Calculations on a surface O atom (bonded to Si, and to Sc of the adsorbate; 0.4 Å below the adsorbate-free surface's top heavy atom) beside the adsorbed product of the step O-Sc(C5H5)2* + O3 → O-Sc(C5H5)(C5H5O3)* (earlier: ScCp3 binds at O-H and loses Cp as CpH) on α-cristobalite SiO2(101) with 4.9 single silanols per nm² (coverage 0.61 per nm²) with r2SCAN+rVV10 (remark: the product may have lower forms) yield a bond distance R(O–Si) of 1.59 Å and an interatomic distance of the O-Sc bond (substrate to adsorbate) of 1.95 Å.

Calculations on the gas-phase dissociation VCl3(OSiMe3) → VCl3 + OSiMe3 with ωB97M-V//ωB97X-D3(BJ) (remark: not checked against measurements) yield a bond dissociation energy at 0 K of 3.85 eV.

Calculations on the second intermediate along the NH3-mediated Si–N hydrolysis pathway of an aqueous Si(NH2)(OH)2-NH2 cluster representing Si3N4 (3 further explicit waters, etchant at 1 mol/L, associative path; at this point: adduct) with B3LYP-D4/C-PCM yield a Si(central)–N(leaving) bond length of 2.025 Å.

Calculations on the band of the Al-O stretch of OH bonded to Al (mixed with the motion of the slab's own bonds; the higher in wavenumber of 2 such; one mode per cell) at the reacting site before the step O-H* + HfCl4 → O-HfCl3* + HCl on amorphous Al2O3 with 7.2 OH per nm² (1.1 nm² cell) with DFT (PBEsol) (remark: one small patch, and a learned potential made the glass; other bonds also changed, which the equation doesn't show) yield an average length of the stretching bonds of 1.726 Å.

Calculations on a Ga atom (neighbours O at 1.91, 1.92, 1.96 and 1.98 Å; H at 1.66 Å; nearest metal Zn at 2.84 Å; 1.66 Å from the defect) at interstitial H (charge -1; as H on metal; nearest metals Ga at 1.7 Å, Zn at 1.8 Å, Zn at 2.3 Å, Ga at 2.4 Å and Ga at 3.5 Å) in a-InGaZnO (In:Ga:Zn = 1:1:2) with HSE06 ΔSCF on r2SCAN geometries (remark: not checked against measurements; a learned potential made the glass; usually not the lowest form at this charge; without the cell's charged background, about 0.2 eV higher per unit of positive charge) yield a Ga 2p BE shift vs. mean Ga BE of the defect-free film of -0.22 eV.

With r2SCAN on HSE06 geometries, we obtain for Mo on Ti's site in tetragonal SrTiO3 (I4/mcm) (charge +1, spin 1/2, about C1 symmetry, nucleus: O with 1 Mo at 1.86 Å, 1 Ti at 2.14 Å and 2 Sr at 2.69 to 2.73 Å, 1.86 Å from the atom with the most spin) (remark: some of the distortion may be the host's own) an oxygen-17 quadrupole coupling constant (QCC) of 0.56 MHz and a N↑ − N↓ in the atom's Voronoi cell of -0.016 electrons.

Calculations on gaseous Ir(OH)2 (name: dihydroxoiridium) with binary-encounter-Bethe (BEB) theory on G0W0 levels//ωB97X-D3(BJ) (remark: not checked against measurements; a ground state's spin is unsure; spin-contaminated) yield a total electron ionization cross section at 10 eV of 0.237 Å², a total electron ionization cross section at 12 eV of 1.03 Å², a total electron ionization cross section at 15 eV of 2.42 Å², a total electron ionization cross section at 20 eV of 4.72 Å², a total electron ionization cross section at 30 eV of 7.80 Å² and a total electron ionization cross section at 50 eV of 10.3 Å².

With DFT (PBEsol), we obtain for the band of the Si-H stretch of SiH bonded to two Si and Sn (one mode per cell) at the reacting site after the step H* + H* → H2(g) (at neighbouring atoms of two dimers in one row (Si-H and Sn-H)) on H-capped (001) face of silicon with 2×1 periodicity (cell area 2.4 nm²) (remark: not checked against measurements; the product may have lower forms; rough, from few k-points) an IIR per cell (in-plane, x + y) of 55 km/mol.

With DFT-LDA, we obtain for a bilayer of HfSSe (Se-Hf-S from the bottom) on HfSSe (S-Hf-Se from the bottom) in AbC BcA stacking (sites lettered from the bottom, anions in capitals) (remark: not checked against measurements) a relative stacking energy (AbC AbC taken as zero) of 42.55 meV per unit cell, a perpendicular distance between facing atomic planes of neighbouring layers of 3.081 Å, an interlayer shear mode of rigid layers of 8.9 cm^-1 and a rigid-layer breathing mode frequency of 29.1 cm^-1.

Calculations on an interstitial Ir atom in hydrogenated amorphous carbon (a-C:H) containing 36 at.% H (cell average, taking the minimum-energy configuration from each cell) with r2SCAN+rVV10 on r2SCAN geometries (remark: not checked against measurements; the glass is a bond-switching model; charge or spin leaves the guest in some cells; inside a band) yield a (1+/0) defect level above the top of the valence band of -0.03 eV.

With harmonic transition-state theory on rev-vdW-DF2, we obtain for the reaction Si2H6* → 2 SiH3* on Rh(211) precovered with 1.7 hfac per nm² (1.78 nm² cell, hfac: hexafluoroacetylacetonate) (remark: this method missed its lab check on clean surfaces' barriers; an adsorbed state may be short-lived; the layer has a lower arrangement that the search missed; the layer rearranges into a higher form than its reference, and a lower one may exist; the search may have missed a lower arrangement of the layer; the path may rise further; only an estimate, as no saddle converged) a log10 of the site-normalized backward rate constant in s⁻¹ at unit coverages, 300 °C of -29.8.

Calculations on a Pt-on-Al substitution (Pt(Al)) in cubic AlP with DD-RSH-CAM yield an emission linewidth at 300 K for hole capture by the -1 charge state of 0.28 eV.

Calculations on a surface Zr atom (bonded to 6 O and H; 1.6 Å below the adsorbate-free surface's top heavy atom) beside intact adsorbed SiHMe3 on hydroxylated monoclinic ZrO2(-111), with 4.5 bridging OH per nm² (coverage 0.75 per nm²) with HSE06 ΔSCF on r2SCAN+rVV10 geometries (remark: its lab check passed, but had no case like this; less sure for a transition metal in a compound) yield a Zr 3d5/2 BE shift from the substrate signal of -0.28 eV.

Calculations on a Zn atom (bonded to 4 O; 3.06 Å from the defect) at interstitial H (charge +1; as a hydroxyl; nearest metals Ga at 2.4 Å, Zn at 2.5 Å, Ga at 2.6 Å, Zn at 3.1 Å and Zn at 3.1 Å) in amorphous Ga-Zn oxide (Ga:Zn = 1:1) with r2SCAN meta-GGA (remark: not checked against measurements; a learned potential made the glass; includes a lasting rearrangement of the glass; without the cell's charged background, about 0.2 eV higher per unit of positive charge; with the core hole its sign may differ) yield a Zn 1s XPS binding energy shift (initial-state approximation) referenced to the mean of all Zn sites in the defect-free film of 0.67 eV and a ΔEB(Zn 1s, initial state) with respect to the same site in the defect-free cell of 0.24 eV.

Calculations on bond cleavage in SiI3CH3* yielding CH3* and SiI3* on a hexagonal MoSi2(10-11) surface terminated by Si atoms with harmonic transition-state theory on rev-vdW-DF2 (remark: this method missed its lab check on barriers) yield a log10 k_fwd (s⁻¹) at 200 °C of -3.6, a log10 k_fwd (s⁻¹) at 300 °C of -0.7, a log10 k_fwd (s⁻¹) at 400 °C of 1.3 and a log10 of the reactive sticking coefficient at 300 °C of -12.4.

Calculations on an ordered monolayer of the alcohol C10H5F17O (R-OH → RO* + H*, R = 1H,1H,2H,2H-perfluorodecyl, H* on a surface anion) on unpassivated (10-10) face of wurtzite ZnO (Γ = 2.39 molecules nm⁻², 2/cell) with r2SCAN+rVV10 on rev-vdW-DF2 geometries (remark: this kind of calculation missed its lab check; such changes were mostly too negative; protons moved, so the layer isn't quite the equation's product) yield a ΔΦ (vacuum level shift, no band bending) of 0.05 eV.

With r2SCAN+rVV10, we obtain for the reaction AsH3(g) + Cl* → AsH2* + HCl(g) (exchange with a surface group; the molecule's H atom bonds to the surface group's Cl atom, and the rest of the molecule stays on the surface) at a surface Ga atom on (110) face of GaP, otherwise bare (with H bonded to a neighboring P, cell area 1.25 nm²) (remark: its k-points omit Γ, so the gap may be too wide) a top of the slab's occupied states referenced to vacuum before the step of -6.01 eV, a slab LUMO energy relative to vacuum before the reaction step of -4.10 eV and an E_HOMO (slab, vs. vacuum, after reaction, any gas product removed) of -5.73 eV.

With r2SCAN meta-GGA, we obtain for dissolved Cu in Ni3Si (Pm-3m) (rich limits set by the pure elements or spontaneous vacancies, ignoring other compounds) (remark: this method missed its lab check; this route is in doubt) a Q (V_Ni mechanism, equilibrium, Ni-rich, from the most stable site) of 2.63 eV and an equilibrium Ea for Ni-vacancy-assisted diffusion from the ground-state site, Si-rich of 2.05 eV.

Calculations on the gas-phase dissociative electron attachment e⁻ + MgCp(OSiMe3) → MgCp + OSiMe3⁻ with ωB97M-V//ωB97X-D3(BJ) (remark: not checked against measurements) yield a thermodynamic threshold energy at 0 K of 2.16 eV.

Calculations on a free-standing (111) film of 6 cation layers cut from polar orthorhombic (Pca21) Hf0.5Zr0.5O2 (polar axis c, Hf and Zr in alternate planes, with 1 × (OH⁻ added on the positive face and H⁺ added on the negative face), doped with 2 Y for Hf and 1 O vacancy per 45 Å² cell, dopants in the outermost cation layer at the polarization's negative face) with PBEsol on r2SCAN+rVV10 geometries (remark: not checked against measurements; includes a lasting rearrangement of the host; sensitive to the arrangement of H) yield a change in vacuum-level offset upon doping (positive-polarization face minus negative-polarization face) of 0.86 eV.

With DD-PBE0 on HSE06 geometries, we obtain for the vanadium interstitial in zinc-blende Si0.5Ge0.5 (No. 216) (an ordered alloy, charge +1, spin 2, about Td symmetry, nucleus: Ge with 4 Si at 2.40 to 2.46 Å and 1 V at 2.81 Å, 2.81 Å from the atom with the most spin, mean of 6 alike) (remark: the ground state is unsure; a mean over unlike nuclei or directions) a N↑ − N↓ in the atom's Voronoi cell of 0.072 electrons.

With RPBE-D3(0) on r2SCAN+rVV10 geometries, we obtain for one C atom on free-standing graphene with a Stone-Wales defect (remark: r2SCAN+rVV10 missed the one such barrier measured; bonds of the sheet break open; only between two bound sites, not for getting free; leaving the opening costs more; changing places with one of the sheet's atoms may be far easier; partly strain, at r2SCAN+rVV10's lattice constant) a permeation barrier from the most stable adsorption site of 2.87 eV.

Calculations on the product complex of the gas-phase silylation HfI4 + SiH2Cl2 → Hf(SiHCl2)I3 + HI (singlet) with ωB97X-D3(BJ) yield a r(Hf–I) of the scissile bond of 3.02 Å, a Mayer bond order of the Hf–I bond broken in the reaction of 0.44, a r(H–Si) of the scissile bond of 4.83 Å, a Mayer bond order of the H–Si bond broken in the reaction of 0.00, a Hf-Si internuclear distance for the bond formed in going from reactants to products of 2.65 Å and a Hf–Si Mayer BO (bond made in the reaction) of 0.78.

Calculations on a C atom (bonded to 3 F and C; one of 2 alike) of intact adsorbed hexafluoroacetylacetone (enol) on hydroxyl-terminated hexagonal La2O3(0001) with a surface OH density of 10.0 nm⁻² (coverage 0.83 × 10¹⁴ cm⁻²) with r2SCAN ΔSCF on r2SCAN+rVV10 geometries (remark: not checked against measurements; one of several forms of this termination; the surface is metastable, as it has a lower form; a bond of the surface opens) yield an initial-state part of the C 1s shift (relative to C bonded to 3 F and C in gaseous Hhfac, a mean over 2 such atoms) of -2.05 eV.